N4SiSnZn2 [Pmn2_1] by r²SCAN+rVV10 -> bulk modulus 186 GPa